First-principles data

YNi2Zn [Pmma] by rVV10 (remark: doubtful: it includes the strain energy of another functional's geometry) → energy of formation -0.42 eV per atom
orthorhombic Sr2Sn2Bi [Cmmm, no. 65] by HSE06 (remark: doubtful: it includes the strain energy of another functional's geometry) → energy of formation -0.64 eV per atom
Pt3TeS4Se [R3] by SevenNet-l3i5 (machine-learned potential) (remark: doubtful: it includes the strain energy of another functional's geometry) → energy of formation -0.32 eV per atom
monoclinic K2NaLiPbO4 [Cm, no. 8] by HSE06 → energy of formation -1.29 eV per atom
Hf3S2SeTe3 [Cm] by rVV10 → energy of formation -1.14 eV per atom
monoclinic CuPd5In2SnSb [Pm, no. 6] by r2SCAN → energy of formation -0.36 eV per atom
orthorhombic BiSbSe3 [Pmn21, no. 31], ultrathin sheet, 1L by SG4 (remark: doubtful: it includes the strain energy of another functional's geometry) → energy of formation -0.26 eV per atom
triclinic InSeO3F [P-1, no. 2] by SevenNet-l3i5 (machine-learned potential) → energy of formation -1.41 eV per atom